Simulation summary

wurtzite Al0.75Sc0.25N with As on 4.17% of the anion sites, stress-free, one quasi-random Al36Sc12N46As2 cell / hybrid DFT (HSE06) (remark: not checked against measurements) / lattice constant a: 3.257 Å / lattice constant c: 5.041 Å
amorphous In2O3, O atom (of a hydroxyl; neighbours In at 2.17 Å (which has 6 O), In at 2.35 Å (6 O); H at 0.995 Å; 0.99 Å from the defect) at interstitial H (charge +1; as a hydroxyl; nearest metals In at 2.4 Å, In at 2.4 Å, In at 2.8 Å, In at 2.9 Å and In at 3.3 Å) / DFT (r2SCAN) (remark: not checked against measurements; a learned potential made the glass; without the cell's charged background, about 0.2 eV higher per unit of positive charge; with the core hole its sign may differ) / initial-state O 1s binding-energy shift (relative to its element's mean in the defect-free film): 0.40 eV / initial-state O 1s binding-energy shift (relative to the same atom without the defect): 0.64 eV
one Ni atom on substrate-free monolayer 1H-MoTe2 with one vacant Mo site / rev-vdW-DF2 on r2SCAN+rVV10 geometries (remark: the same calculation in r2SCAN+rVV10 missed its lab check) / binding energy (at its deepest site, against the free atom, positive if bound): 6.48 eV / energy relative to the free atom (at the transition state for passing through): -6.32 eV
H-terminated Si(111) with one H per top-layer Si atom, etch step (*Si)GeHCl2 → *SiCl + GeHCl(g) (GeHCl leaving), 1.15 nm^2 surface supercell / RPBE//r2SCAN+rVV10 (remark: r2SCAN+rVV10 missed its lab check on desorption) / reaction energy (to the separated products): 0.68 eV / desorption energy of the gaseous product: -0.13 eV
gas-phase dissociative ionization e⁻ + Hf(EtCp) → Hf⁺ + EtCp + 2 e⁻ / ωB97M-V//ωB97X-D3(BJ) (remark: not checked against measurements; spin-contaminated; an atom's spin-orbit lowering may be too small) / thermochemical threshold energy at 0 K: 10.61 eV
B4 ZnO, Ta_i defect, chemical potentials referenced to the elemental phases / hybrid DFT (HSE06) (remark: a lower state may be missing; an unsure finite-size correction; a hybrid suits this metal reservoir poorly; not checked against measurements) / formation energy with Fermi level in mid gap: -1.11 eV / most stable charge with Fermi level in mid gap: 5 e / formation energy with Fermi level at valence band top (charge +5): -7.47 eV
β-Si3N4(0001) with a mixed termination of 6.0 NH2 nm⁻² and 6.0 NH nm⁻², etch step (*N)2SiF2 + HF(g) + MeOH(g) → (*N)SiF3 + *NH + CH3OH(g) (HF breaking the Si-N back bond, with MeOH as the proton's relay; once the site has reacted with 1 HF; the site also has a dative bond to *NH2), supercell cross-section 1.50 nm² / transition-state theory on RPBE//r2SCAN+rVV10 (remark: r2SCAN+rVV10 missed its lab check on barriers; a lower adsorbed state, with the proton already passed, may exist; a lower path may exist) / log10 of the rate constant of crossing the barrier in s⁻¹ (from the adsorbed state, 25 °C): -18.5 / log10 of the rate constant of crossing the barrier in s⁻¹ (from the adsorbed state, 250 °C): -5.6 / log10 of the rate constant of crossing the barrier in s⁻¹ (from the adsorbed state, 600 °C): 1.3
gaseous MoCl5(OMe2)⁻, triplet, anion of: pentachloro(dimethyl ether)molybdenum / ωB97X-D3(BJ) / zero-point energy: 2.428 eV
cubic Al [Fm-3m], cleavage along a (111) plane decorated with H interstitials, 1 H per 4 primitive in-plane unit cells (planar density 3.63 × 10¹⁴ cm⁻²), electrically neutral cell, fracture plane between layers initially 2.30 Å apart / DFT (r2SCAN) / rigid separation energy (rigidly separated, far apart): 1.572 J/m²
amorphous oxide with a metal composition of In:Ga:Zn = 3:1:1, Zn atom (bonded to 4 O at 1.94 to 2.11 Å), defect-free, melt-quenched sample 4 / HSE06 on r2SCAN geometries (remark: such values missed their lab check; a learned potential made the glass) / quadrupole coupling C_Q of ⁶⁷Zn: 21.5 MHz
GaN(0001) with co-adsorbed H on surrounding sites, reaction GaH(g) + NH2* → NH(GaH2)* (insertion in a surface bond) at a surface Ga atom, H on 3 of every 4 surface atoms, including a neighbouring Ga, 1.05 nm² slab cell / RPBE//r2SCAN+rVV10 (remark: not checked against measurements; the surface rearranged as it relaxed) / adsorption energy before reaction (negative if bound): -2.17 eV / reaction energy (from the separated reactants to the product): -1.25 eV
clean (111) facet of Cu, RuO4 adsorbed on a full inhibitor layer of iodoethane (bound by EtI → C2H5* + I*; 2.7 per nm²), simulation cell cross-section 1.48 nm² / transition-state theory on rev-vdW-DF2//r2SCAN+rVV10 (remark: not checked against measurements; with estimated vibrations) / Arrhenius activation energy of molecular desorption (250 °C): 2.16 eV / log10 of the rate constant of molecular desorption in s⁻¹ (150 °C): -8.8 / log10 of the rate constant of molecular desorption in s⁻¹ (250 °C): -3.8 / log10 of the rate constant of molecular desorption in s⁻¹ (350 °C): -0.5